RhRuTa₂ in Fm3̄m by DFT (r2SCAN) => density 14.82 g/cm³, mean distance to the nearest neighbour 2.741 Å, lattice constant a 6.330 Å, mean distance from the Ta site to its 8 nearest neighbours 2.741 Å